- clean Co(0001), C atom (in C5MoO5; bonded to O and Mo, and to 3 Co of the surface; one of 2 alike) of reacted Mo(CO)6 (split into C5MoO5 (on Co) and CO (on Co)), coverage = 1.19/nm2: r²SCAN on r²SCAN+rVV10 geometries (remark: other products may be lower) Bader charge of C (ground state) 0.41 e, Bader charge of C (with the core hole, counting its charge) -0.29 e, adsorbate's gain of Bader electrons with the core hole (which overstates the charge transfer) 1.16, range of the initial-state C 1s shifts over the like atoms (highest less lowest) 0.11 eV
- bare Ru(0001), C atom (bonded to 3 H and C) of intact adsorbed SiMe3(OEt), coverage 0.99 per nm²: r²SCAN on r²SCAN+rVV10 geometries (remark: at best metastable, as a reacted form is lower) Bader charge of C (ground state) -0.01 e, Bader charge of C (with the core hole, counting its charge) -1.13 e, adsorbate's gain of Bader electrons with the core hole (which overstates the charge transfer) 0.37
- (-111)-oriented monoclinic HfO2 after surface hydroxylation (2.3 × 10¹⁴ terminal and 2.3 × 10¹⁴ bridging OH groups/cm²), C atom (bonded to 2 F and 2 C; one of 4 alike) of intact adsorbed octafluorocyclobutane, coverage = 0.76/nm2: r²SCAN on r²SCAN+rVV10 geometries Bader charge of C (ground state) 1.31 e, Bader charge of C (with the core hole, counting its charge) 0.41 e, adsorbate's gain of Bader electrons with the core hole (which overstates the charge transfer) 0.07, range of the initial-state C 1s shifts over the like atoms (highest less lowest) 0.23 eV
- gaseous tetrakis(dimethylamido)zirconium (Zr(NMe2)4), C atom (bonded to 3 H and N; one of 8 alike), isolated, in vacuum: r²SCAN on r²SCAN+rVV10 geometries Bader charge of C (ground state) 0.41 e, Bader charge of C (with the core hole, counting its charge) -0.75 e, range of the initial-state C 1s shifts over the like atoms (highest less lowest) 0.18 eV
- clean Mo(110), C atom (in C8H24N4Ta; bonded to 3 H and N; one of 8 alike) of the adsorbed product of the step Ta(NMe2)5 → Ta(NMe2)4* + NMe2*, coverage = 0.89/nm2: r²SCAN on r²SCAN+rVV10 geometries (remark: the product may have lower forms; the hole is probably overscreened in this small cell; a charge-transfer final state, so the main line may lie higher) Bader charge of C (with the core hole, counting its charge) -0.78 e, adsorbate's gain of Bader electrons with the core hole (which overstates the charge transfer) 0.87
- bare NiAl(110), C atom (bonded to 3 H and N; C-N 1.45 Å; one of 2 alike) of intact adsorbed Ti(NMe2)4, coverage 1.08 per nm²: r²SCAN on r²SCAN+rVV10 geometries Bader charge of C (ground state) 0.41 e
- clean W(110), C atom (in C8H8O2Ru; bonded to O and Ru, and to 3 W of the surface; one of 2 alike) of reacted tricarbonyl(1,3-cyclohexadiene)ruthenium (split into C8H8O2Ru (on W) and CO (on W)), coverage = 0.88/nm2: r²SCAN on r²SCAN+rVV10 geometries (remark: other products may be lower) Bader charge of C (ground state) -0.10 e, Bader charge of C (with the core hole, counting its charge) -0.66 e, adsorbate's gain of Bader electrons with the core hole (which overstates the charge transfer) 1.05, range of the initial-state C 1s shifts over the like atoms (highest less lowest) 0.18 eV
- bare C54-TiSi2(001), C atom (bonded to 3 H and C, and to Ti of the surface) of intact adsorbed AlEt3, coverage 0.64 per nm²: r²SCAN on r²SCAN+rVV10 geometries (remark: the thin slab distorts; the surface is metastable, as it has a lower form) Bader charge of C (ground state) 0.00 e, Bader charge of C (with the core hole, counting its charge) -1.12 e, adsorbate's gain of Bader electrons with the core hole (which overstates the charge transfer) 0.42
- clean (110) surface of RuAl, C atom (in C4F3; bonded to 2 F and C) of reacted hexafluorobutadiene (split into 3 × F (on Al and Ru) and C4F3 (on Al and Ru)), coverage = 1.00/nm2: r²SCAN on r²SCAN+rVV10 geometries (remark: other products may be lower) Bader charge of C (ground state) 1.05 e, Bader charge of C (with the core hole, counting its charge) 0.18 e, adsorbate's gain of Bader electrons with the core hole (which overstates the charge transfer) 0.86
- Ir(111) with one fcc-bound O atom per four top-layer Ir atoms (2×2 periodicity), C atom (bonded to 3 H and N; C-N 1.46 Å) of intact adsorbed SiMe3(NMe2), coverage = 0.98/nm2: r²SCAN on r²SCAN+rVV10 geometries (remark: at best metastable, as a reacted form is lower) Bader charge of C (ground state) 0.37 e, Bader charge of C (with the core hole, counting its charge) -0.75 e, adsorbate's gain of Bader electrons with the core hole (which overstates the charge transfer) 0.43
- O-terminated TiN(111) (1 ML of O on the sites of the next N layer, with H on one third of the O atoms), C atom (bonded to 2 H, C and Al; one of 3 alike) of intact adsorbed AlEt3, coverage = 1.08/nm2: r²SCAN on r²SCAN+rVV10 geometries (remark: an idealized termination; the hole is probably overscreened in this small cell) Bader charge of C (with the core hole, counting its charge) -1.27 e, adsorbate's gain of Bader electrons with the core hole (which overstates the charge transfer) 0.20
- hydroxylated (010) surface of β-Ga2O3 with OH densities of 5.8 nm⁻² (terminal) and 5.8 nm⁻² (bridging), C atom (in C6H6N; bonded to N and 2 C) of the adsorbed product of the step OH* + aniline → NHPh* + H2O, coverage = 0.73/nm2: r²SCAN on r²SCAN+rVV10 geometries (remark: the product may have lower forms) Bader charge of C (ground state) 0.47 e, Bader charge of C (with the core hole, counting its charge) -0.83 e, adsorbate's gain of Bader electrons with the core hole (which overstates the charge transfer) 0.15
- bare (111) slab of bixbyite-phase In2O3, C atom (in C3H9Si; bonded to 3 H and Si; C-Si 1.86 Å; one of 2 alike) of the adsorbed product of the step SiMe3(NMe2) → SiMe3* + NMe2*, coverage = 0.56/nm2: r²SCAN on r²SCAN+rVV10 geometries (remark: the product may have lower forms) Bader charge of C (ground state) -0.78 e, Bader charge of C (with the core hole, counting its charge) -1.43 e, adsorbate's gain of Bader electrons with the core hole (which overstates the charge transfer) 0.10
- bare monoclinic ZrO2(-111), C atom (bonded to 3 F and C; one of 2 alike) of intact adsorbed hexafluoroacetylacetone (enol), coverage 0.75 per nm²: r²SCAN on r²SCAN+rVV10 geometries (remark: at best metastable, as a reacted form is lower) Bader charge of C (ground state) 1.86 e, Bader charge of C (with the core hole, counting its charge) 0.92 e, adsorbate's gain of Bader electrons with the core hole (which overstates the charge transfer) 0.20, range of the initial-state C 1s shifts over the like atoms (highest less lowest) 0.25 eV
- amorphous SiO2 with 4.1 OH groups/nm², C atom (in C7H8OSi; bonded to 2 C and Si) of the adsorbed product of the step O-H* + O-SiPh(OMe)2* → (O)2SiPh(OMe)* + MeOH (earlier: SiPh(OMe)3 binds at O-H and loses OMe as MeOH), coverage = 0.69/nm2: r²SCAN on r²SCAN+rVV10 geometries (remark: one small patch, and a learned potential made the glass; the surface is metastable, as it has a lower form; the product may have lower forms) Bader charge of C (ground state) -0.68 e, Bader charge of C (with the core hole, counting its charge) -1.52 e, adsorbate's gain of Bader electrons with the core hole (which overstates the charge transfer) 0.10
- BN (F-43m), carbon replacing boron at the intrinsic stacking fault on the (111) plane, in the q = +1 charge state: r²SCAN Bader charge of C (on the site nearest the fault plane) 1.10 e, distance from C to its nearest atom (on the site nearest the fault plane) 1.505 Å, Bader charge of C (far from the fault) 1.10 e, distance from C to its nearest atom (far from the fault) 1.506 Å
- bare amorphous InGaZnO4 substrate, C atom (bonded to H, 2 C and Zr; one of 5 alike) of intact adsorbed ZrCp(NMe2)3, coverage = 0.86/nm2: r²SCAN on r²SCAN+rVV10 geometries (remark: one small patch, and a learned potential made the glass; at best metastable, as a reacted form is lower) Bader charge of C (ground state) -0.22 e, Bader charge of C (with the core hole, counting its charge) -1.25 e, adsorbate's gain of Bader electrons with the core hole (which overstates the charge transfer) 0.15
- bare Cu(111), C atom (in C3H11AlN; bonded to 3 H and N; one of 3 alike) of reacted AlH3(NMe3) (split into C3H11AlN (on Cu) and H (on Cu)), coverage 1.14 per nm²: r²SCAN on r²SCAN+rVV10 geometries (remark: other products may be lower; the hole is probably overscreened in this small cell) Bader charge of C (with the core hole, counting its charge) -0.82 e, adsorbate's gain of Bader electrons with the core hole (which overstates the charge transfer) 0.60
- clean Rh(111), C atom (bonded to H, 2 C and Zr; one of 5 alike) of intact adsorbed ZrCp(NMe2)3, coverage = 1.01/nm2: r²SCAN on r²SCAN+rVV10 geometries (remark: the hole is probably overscreened in this small cell; a charge-transfer final state, so the main line may lie higher) Bader charge of C (with the core hole, counting its charge) -1.29 e, adsorbate's gain of Bader electrons with the core hole (which overstates the charge transfer) 0.79
- (0001)-oriented β-Si3N4 with surface concentrations of 6.0 × 10¹⁴ NH2/cm² and 6.0 × 10¹⁴ NH/cm², C atom (in C2H7GaN; bonded to 3 H and C) of the adsorbed product of the step N-GaEt2* + NH3 → N-GaEt(NH2)* + C2H6 (earlier: GaEt3 binds at N-H and loses Et as C2H6), coverage = 0.67/nm2: r²SCAN on r²SCAN+rVV10 geometries (remark: the product may have lower forms) Bader charge of C (ground state) 0.04 e, Bader charge of C (with the core hole, counting its charge) -1.10 e, adsorbate's gain of Bader electrons with the core hole (which overstates the charge transfer) 0.14
- 4H-SiC (P63mc), interstitial Ta, 4H polytype, charge +1, atom: C with 3 Si at 1.81 to 1.90 Å and 1 Ta at 2.12 Å, 2.1 Å from the defect: r²SCAN Bader charge of C (ground state) -2.45 e, change in the Bader charge of C (from the perfect crystal) 0.28 e
- gaseous triethoxoaluminium (Al(OEt)3), C atom (bonded to 2 H, O and C; one of 3 alike), isolated, in vacuum: r²SCAN on r²SCAN+rVV10 geometries Bader charge of C (ground state) 0.55 e, Bader charge of C (with the core hole, counting its charge) -0.54 e
- clean (100) surface of MgO, C atom (bonded to 2 F, and to O and Mg of the surface) of intact adsorbed CF2, coverage = 0.71/nm2: r²SCAN on r²SCAN+rVV10 geometries (remark: at best metastable, as a reacted form is lower) Bader charge of C (ground state) 1.09 e, Bader charge of C (with the core hole, counting its charge) 0.58 e, adsorbate's gain of Bader electrons with the core hole (which overstates the charge transfer) 0.78
- clean CoSi2(111) surface with Si–Co–Si trilayer termination, C atom (bonded to H, C and S, and to Si of the surface; one of 2 alike) of intact adsorbed thiophene, coverage = 0.91/nm2: r²SCAN on r²SCAN+rVV10 geometries Bader charge of C (ground state) -0.58 e, Bader charge of C (with the core hole, counting its charge) -1.28 e, adsorbate's gain of Bader electrons with the core hole (which overstates the charge transfer) 0.65